DFT results

According to DFT (r2SCAN), Ba$_3$Sc$_2$Te$_2$O$_{12}$ (P-4m2, #115) has a magnetic moment per atom of 0.00 Bohr magnetons per atom.
At the DFT (r2SCAN) level, Ni$_6$Zn$_5$As$_2$ (R-3m, #166) shows a magnetic moment per atom of 0.00 Bohr magnetons per atom.
At the DFT (PBEsol) level, Hf$_4$Ge$_2$Si$_4$SbTe (Amm2, #38) shows a magnetic moment per atom of 0.00 Bohr magnetons per atom.
At the DFT (r2SCAN) level, Nb$_7$MoN$_{12}$ (Pm, #6) shows a magnetic moment per atom of 0.00 Bohr magnetons per atom.